Formula, Space group, System, Theory, Remark, Result
wolframite-type nickel molybdate, -, "Al_Ni, substitution level 1/4", r2SCAN+rVV10, not the ground state, total magnetization of the cell 5 Bohr magnetons; max. atomic spin moment ms 1.575 Bohr magnetons
In2Al2AsSb3, P3m1, "neutral V_Al (next to 1 As and 3 Sb), 32-atom simulation cell", r²SCAN, -, average displacement of first-nearest-neighbor atoms away from the defect site -0.105 angstrom; maximum atomic displacement in the host lattice 0.343 angstrom
Ti2VSi6, C222, -, HSE06, -, electronic DOS in a window of about ±0.4 eV centered on the Fermi energy 0.276 states/eV per atom
Mg2Cd2S3Te, R3m, -, HSE12, -, calculated minimum direct band gap 1.679 eV
Ru3Ir2Co, P-3m1, "(10-10) surface, 6.9 Å film", BEEF-vdW, -, calculated VBM–CBM gap 0.00 eV
TiPtTe4, P-3m1, "Sb_Pt, substitution level 1/4", BEEF-vdW, -, ΔE_sub 1.47 eV
arsenic, P-3m1, "neutral As_i, 36-atom simulation cell", optB88-vdW, -, calculated E_LUMO − E_HOMO 0.000 eV
CuInCr4S8, F-43m, -, PBEsol+DMFT, -, max. long-lived d moment (PM state) 3.052 Bohr magnetons; largest instantaneous d-shell magnetic moment 3.284 Bohr magnetons
Ru2Ir2Co, R3m, -, MACE-MPA-0 (machine-learned potential), -, Voigt–Reuss–Hill shear modulus 195.0 GPa; aggregate Young's modulus Y (VRH) 486.5 GPa; C11 647.4 GPa; C12 212.5 GPa; C13 152.7 GPa; C33 571.5 GPa
magnesium silicide, Pnma, "Al_Si, substitution level 1/16", PET-OMAD-S (machine-learned potential), -, ΔE_sub 0.91 eV
Lu2Cu2Co2As3P, C2, -, PBEsol, doubtful: the cell and its end members may not have kept one structure, LuCuCoP2–LuCuCoAs2 mixing energy (I-4m2 endmembers as reference) 4.134 meV per atom
BaGa3Si, I4mm, "neutral Ba interstitial, 45-atom cell, from the pure elements", PET-OMAD-S (machine-learned potential), -, E_form 3.21 eV